Calculations on interstitial O (O(i)) in zirconium disilicide (ZrSi2) (Cmcm, orthorhombic) with PBEsol (remark: not checked against measurements) yield a formation energy relative to that of O's most stable site (extreme Si-rich limit, where a native defect costs no energy) of 0.71 eV. With RPBE, we obtain for interstitial O next to a vacancy of Al in Cu2Al3 (P-3m1) (vacancy on the 2d Al site) (remark: not checked against measurements; a lower pair with a displaced host atom isn't counted; only metastable, as the same atoms are lower as a pair) a formation energy relative to that of O's most stable site (extreme Cu-rich limit, where a native defect costs no energy) of 1.03 eV, a formation energy relative to that of O's most stable site (extreme Al-rich limit, where a native defect costs no energy) of 1.53 eV and a formation energy relative to that of O's most stable site (chemical potentials midway between their two extremes) of 1.26 eV. Calculations on a vacancy–O defect pair (V(Al)–O(i)) in CaAl2 (Fd-3m, cubic) with RPBE (remark: not checked against measurements) yield a formation energy relative to that of O's most stable site (extreme Al-rich limit, where a native defect costs no energy) of 1.33 eV, a formation energy relative to that of O's most stable site (extreme Ca-rich limit, where a native defect costs no energy) of 0.35 eV and a formation energy relative to that of O's most stable site (chemical potentials midway between their two extremes) of 0.84 eV.